DFT results

Ir2PtCo3 (P4/mmm) was studied in r2SCAN-L, where its magnetic moment equals 0.6 μB/atom.

Mg3Au2In3Ge (Cm) was studied in PBEsol, where its electronic density of states near the Fermi level (within about 0.4 eV) equals 0.347 states/eV per atom.

Within r2SCAN+D3(BJ)-ATM, Al substituting for Cd in CdHg2SeTe2 (I-4m2) (1 in 5) (remark: doubtful) is found to have a substitution energy E_sub of 0.2 eV.

Substitutional Mg on the Pd site (Mg_Pd) in β-PdCu (sublattice concentration 1/16) was studied in r2SCAN+SOC, where its electronic density of states near the Fermi level (within about 0.4 eV) equals 0.537 states/eV per atom.

Within EAM (force field), Ta2Ti5WMo4 (I4/mmm) is found to have a bulk modulus B of 188 GPa.

Substitutional Sc on the Ca site (Sc_Ca) in CaMg2La (Fm-3m) (sublattice concentration 1/8) was studied in BEEF-vdW, where its electronic density of states near the Fermi level (within about 0.4 eV) equals 0.982 states/eV per atom.

Ba9Ga4 (I4/m) was studied in r2SCAN, where its electronic density of states near the Fermi level (within about 0.4 eV) equals 1.080 states/eV per atom.

A neutral Sb-on-Zr antisite (Sb_Zr) (14-fold site) in Zr6IrSb2 (P31m) (27 atoms per supercell, pure elements as reference) was studied in r2SCAN+SOC, where its formation enthalpy equals 0.9 eV.